Computed values

At the RPBE level, NH2 on clean Re(0001) (molecular adsorbate, areal density 0.95 nm⁻²) shows a shortest N-Re bond length between adsorbate and surface of 2.17 Å.